| Crystal | Case | Method | Remark | Silicon–hydrogen bond length in the adsorbate [Å] | Silicon–chlorine bond length in the adsorbate [Å] |
|---|---|---|---|---|---|
| SiH3Cl adsorbed on Ni/Si-terminated NiSi(111) precovered with 0.6 iPr-dad per nm² | 1.54 nm² cell, iPr-dad: 1,4-diisopropyl-1,4-diazabutadiene | rev-vdW-DF2 | an adsorbed state may be short-lived | 1.49 | 2.09 |